DFT results

r2SCAN50 gives MgC₂ (magnesium carbide) [#136] (+0.75% (110) biaxial strain) a computed band gap Eg of 6.56 eV.